OH-terminated α-Al<sub>2</sub>O<sub>3</sub>(0001) with a bridging OH density of 15.3 nm⁻², ordered monolayer of the silanetriol C10H7F17O3Si (O-H* + R-Si(OH)3 → O-Si(OH)2R* + H2O, R = 1H,1H,2H,2H-perfluorodecyl), 3.41 molecules per nm², 2 per cell
functional: rev-vdW-DF2
remark: this kind of calculation missed its lab check; the silanes aren't cross-linked
monolayer thickness (from the uncoated surface's top atom to the molecules', not counting H): 13.7 Å

adsorbate-free Cu(100) surface, ordered monolayer of the phosphonic acid C6H7O3P (R-PO(OH)2 → RPO3H* + ½ H2, R = phenyl), 5.26 molecules per nm², 2 per cell
functional: rev-vdW-DF2
remark: this kind of calculation missed its lab check; a proton has passed between the heads, so the equation gives their average form
monolayer thickness (from the uncoated surface's top atom to the molecules', not counting H): 7.2 Å